When TaRuAs in F-43m, #216 is calculated with r2SCAN, the hole mass (harmonic mean over directions) is 0.617 m_e.

We ran r2SCAN on MgCd₂HgSeTe₃ in Cm, #8 and found that its hole mass (harmonic mean over directions) is 0.260 m_e, its highest zone-centre vibration of the computed cell is 266.6 cm⁻¹ and its energy of mixing from MgCd3SeTe3 and MgHg3SeTe3 in the Cm structure is -1.044 meV/atom.

We ran rVV10 on HfPt3S6Se2 in P3m1 (remark: doubtful: the gap is so narrow that the bands may be inverted) and found that its hole mass (harmonic mean over directions) is 1.153 m_e.

When Ba3SiSe2S2O in Cm is calculated with PBEsol (remark: doubtful), the hole mass (harmonic mean over directions) is 0.674 m_e.

We ran PBEsol on Mg₂GeTe₄ in I-42m, #121 (remark: doubtful) and found that its hole mass (harmonic mean over directions) is 0.635 m_e.

When LiGaSeS in I2₁2₁2₁, #24 is calculated with mBEEF, the hole mass (harmonic mean over directions) is 0.649 m_e and the energy of mixing from LiGaS2 and LiGaSe2 in the I-42d structure is 6.709 meV/atom.

When Al₄NP₃ in P-4m2, #115 is calculated with PBEsol, the hole mass (harmonic mean over directions) is 0.365 m_e, the shear modulus (Hill average) is 51.78 GPa, the Young's modulus (Hill average) is 132.9 GPa, the elastic constant C11 is 187.8 GPa and the elastic constant C12 is 55.07 GPa.

We ran MGGAC on Li2HfI6 in P-31m (remark: doubtful) and found that its hole mass (harmonic mean over directions) is 0.806 m_e.